First-principles data

* amorphous-phase Al2O3, θ(F) = 7.2 nm⁻², reaction Al* + 3 F* + 2 SiBr4(g) → Al vacancy + AlFBr2(g) + 2 SiFBr3(g) at a top Al atom (originally bonded to 2 O and 2 F), 1.11 nm² cell: ωB97M-V//r2SCAN+rVV10 (remark: r2SCAN+rVV10 missed its lab check on which materials etch; one patch of a glass that a learned potential made; the surface is metastable, as it has a lower form) overall energy of reaction per atom etched 2.52 eV
* α-AlF3(01-12) at the pentacoordinated surface site, reaction Al* + 3 F* + 2 H2(g) → Al vacancy + AlH2F(g) + 2 HF(g) at a top Al atom (originally bonded to 5 F), 1.92 nm² cell: ωB97M-V//r2SCAN+rVV10 (remark: r2SCAN+rVV10 missed its lab check on which materials etch) overall energy of reaction per atom etched 8.72 eV